Calculated properties

1. O vacancy with added N near the interface of monoclinic HfO2(001) on amorphous SiO2, d_int = 0.6 Å (in a-SiO2, from interface #1): r2SCAN (remark: one site in one model; a metastable level in HSE06; the same calculation in HSE06 missed its lab check) transition level above valence band of monoclinic HfO2 (0/-1) 1.53 eV